Simulation summary

ωB97M-V/SMD//B3LYP-D4 run on Si(CH3)3–OSiH3 + HF (aqueous Si–O cleavage, low-k organosilicate cluster model), with 3 extra explicit water molecules and 1 M etchant, via an associative route (remark: this method missed its lab check) finished: Gibbs energy barrier at 25 °C (largest rise from the reactants or any minimum reached first) = 106.4 kJ/mol, log10 of the Eyring rate per bond in s⁻¹ (25 °C, 1 mol/L of etchant) = -5.8, log10 of the second-order Eyring rate constant per bond in L mol⁻¹ s⁻¹ (25 °C, dilute limit) = -5.8
ωB97M-V/SMD//B3LYP-D4 run on reaction of the HF2⁻ ion with Si(GeH3)2(OH)-H (a cluster model of SiGe) in water that breaks the Si-H bond, with 3 extra explicit water molecules and 1 M etchant, via an associative route (remark: this method missed its lab check) finished: Gibbs energy barrier at 25 °C (largest rise from the reactants or any minimum reached first) = 72.7 kJ/mol, log10 of the Eyring rate per bond in s⁻¹ (25 °C, 1 mol/L of etchant) = 0.1, log10 of the second-order Eyring rate constant per bond in L mol⁻¹ s⁻¹ (25 °C, dilute limit) = 0.1
ωB97M-V/SMD//B3LYP-D4 run on the aqueous cleavage of the Si-N bond of Si(CH3)2(NH2)-NHSiH3 (a cluster model of SiCN) by HF, 3 further explicit waters, etchant at 1 mol/L, an alternative to the lowest path found, associative path (remark: this method missed its lab check; ωB97M-V's Si-N barriers are far below those from measured etch rates) finished: Gibbs energy barrier at 25 °C (largest rise from the reactants or any minimum reached first) = 70.6 kJ/mol
ωB97M-V/SMD//B3LYP-D4 run on breaking of the In–O bond in the [In(OH)3-OSi(OH)3]⁻ cluster model of indium silicate by aqueous HF2⁻, with 3 extra explicit water molecules and 1 M etchant, route where the new group first attaches to the metal (remark: this method missed its lab check; continuum solvation is poor at so high a charge; the metal has fewer neighbors than in many solids, so may react far more easily than its film; the metal may hold too few waters; ωB97M-V's barriers on metals are below measured ones; forms with a further bridge, which can be much lower, were left out) finished: Gibbs energy barrier at 25 °C (largest rise from the reactants or any minimum reached first) = 26.5 kJ/mol, log10 of the Eyring rate per bond in s⁻¹ (25 °C, 1 mol/L of etchant) = 8.1
ωB97M-V/SMD//B3LYP-D4 run on the aqueous oxidation of the Si-C bond of Si(OSiH3)3-CH3 (a cluster model of a low-k organosilicate) by H2O2, 3 further explicit waters, etchant at 1 mol/L, multistep oxidation (remark: this method missed its lab check; probably too high, as this functional overestimates saddles with a long O-O bond) finished: Gibbs energy barrier at 25 °C (largest rise from the reactants or any minimum reached first) = 177.3 kJ/mol, log10 of the Eyring rate per bond in s⁻¹ (25 °C, 1 mol/L of etchant) = -18.3, log10 of the second-order Eyring rate constant per bond in L mol⁻¹ s⁻¹ (25 °C, dilute limit) = -18.3
PBE0-D3(BJ)/SMD//B3LYP-D4 run on aqueous cleavage of the B-O bond of [B(OH)F2-OSiH3]⁻ (a cluster model of borosilicate glass) by acid hydrolysis with H3O⁺, plus 3 explicit H2O, etchant conc. 1 M, proceeding directly with no adduct on a path other than the lowest found (remark: this method missed its lab check) finished: Gibbs energy barrier at 25 °C (largest rise from the reactants or any minimum reached first) = 70.3 kJ/mol
PBE0-D3(BJ)/SMD//B3LYP-D4 run on aqueous reaction of water with the GeO2 model cluster Ge(OGeH3)(OH)2-OGeH3 that breaks the Ge–O bond, neat H₂O, associative path, 3 added explicit H₂O (remark: this method missed its lab check) finished: Gibbs energy barrier at 25 °C (largest rise from the reactants or any minimum reached first) = 61.0 kJ/mol, log10 of the Eyring rate per bond in s⁻¹ (25 °C, in pure water) = 2.1
ωB97M-V/SMD//B3LYP-D4 run on aqueous Si–N bond cleavage in SiF3-N(SiH3)2 (Si3N4 cluster model) by H2O with the assistance of NH3, with 3 extra explicit water molecules and 1 M etchant, via an associative route (remark: this method missed its lab check; ωB97M-V's Si-N barriers are far below those from measured etch rates) finished: Gibbs energy barrier at 25 °C (largest rise from the reactants or any minimum reached first) = 58.1 kJ/mol, log10 of the Eyring rate per bond in s⁻¹ (25 °C, 1 mol/L of etchant) = 2.6
DLPNO-CCSD(T)/CBS//B3LYP-D4 plus ωB97M-V/SMD solvation run on oxidation of the Si–H bond in Si(OH)F2-H by H2O2 in aqueous solution, 3 additional explicit water molecules, 1 M etchant, stepwise oxidation (remark: this method missed its lab check) finished: Gibbs energy barrier at 25 °C (largest rise from the reactants or any minimum reached first) = 100.1 kJ/mol, log10 of the Eyring rate per bond in s⁻¹ (25 °C, 1 mol/L of etchant) = -4.7
ωB97M-V/C-PCM//B3LYP-D4 run on aqueous Si–N bond cleavage in Si(NH2)3-NHSiH3 (Si3N4 cluster model) by H2O with the assistance of H3PO4, 3 extra explicit H2O, [etchant] = 1 M, associative alternative to the lowest pathway found (remark: this method missed its lab check; ωB97M-V's Si-N barriers are far below those from measured etch rates) finished: Gibbs energy barrier at 25 °C (largest rise from the reactants or any minimum reached first) = 83.2 kJ/mol
ωB97M-V/C-PCM//B3LYP-D4 run on Si-N cleavage reaction in the SiN_x wet etch by aqueous HF (model cluster Si(NH2)(OH)2-NH2), 3 extra explicit H2O, [etchant] = 1 M, associative alternative to the lowest pathway found (remark: this method missed its lab check; ωB97M-V's Si-N barriers are far below those from measured etch rates) finished: Gibbs energy barrier at 25 °C (largest rise from the reactants or any minimum reached first) = 33.2 kJ/mol
LC-ωPBE-D3(BJ)/SMD//B3LYP-D4 run on the aqueous cleavage of the Ge-N bond of Ge(OH)3-NH2 (a cluster model of the oxidised surface of a nitride of Ge) by HF, 3 further explicit waters, etchant at 1 mol/L, associative path (remark: this method missed its lab check; a structure keeps a stray imaginary mode) finished: Gibbs energy barrier at 25 °C (largest rise from the reactants or any minimum reached first) = 37.8 kJ/mol, log10 of the Eyring rate per bond in s⁻¹ (25 °C, 1 mol/L of etchant) = 6.2
DLPNO-CCSD(T)/CBS//B3LYP-D4 plus ωB97M-V/SMD solvation run on the aqueous cleavage of the Si-N bond of Si(NH2)2(OH)-N(SiH3)2 (a cluster model of silicon nitride) by OH⁻, 3 further explicit waters, etchant at 1 mol/L, an alternative to the lowest path found, associative path (remark: this method missed its lab check; ωB97M-V's Si-N barriers are far below those from measured etch rates) finished: Gibbs energy barrier at 25 °C (largest rise from the reactants or any minimum reached first) = 68.4 kJ/mol
ωB97M-V/C-PCM//B3LYP-D4 run on water attack on the SiN_x model cluster Si(NH2)3-NH2 in the aqueous phase with rupture of the Si–N bond, +3 explicit H2O, pure H2O, associative, not the lowest path found (remark: this method missed its lab check; ωB97M-V's Si-N barriers are far below those from measured etch rates) finished: Gibbs energy barrier at 25 °C (largest rise from the reactants or any minimum reached first) = 82.6 kJ/mol
ωB97M-V/C-PCM//B3LYP-D4 run on aqueous cleavage of the Si-B bond of Si(OH)3-BH3⁻ (a cluster model of boron-doped silicon) by water, direct reaction in pure water with no adduct, 3 more waters included explicitly, alternative to the lowest route found (remark: this method missed its lab check) finished: Gibbs energy barrier at 25 °C (largest rise from the reactants or any minimum reached first) = 142.7 kJ/mol
r²SCAN-D4/SMD//B3LYP-D4 run on HF-induced Ti–N bond rupture in the oxidized titanium nitride surface model Ti(OH)3-NHTi(OH)3 under aqueous conditions, with 3 extra explicit water molecules and 1 M etchant, route where the new group first attaches to the metal (remark: this method missed its lab check; the metal has fewer neighbors than in many solids, so may react far more easily than its film; the metal may hold too few waters; ωB97M-V's barriers on metals are below measured ones; forms with a further bridge, which can be much lower, were left out) finished: Gibbs energy barrier at 25 °C (largest rise from the reactants or any minimum reached first) = 15.6 kJ/mol, log10 of the Eyring rate per bond in s⁻¹ (25 °C, 1 mol/L of etchant) = 10.1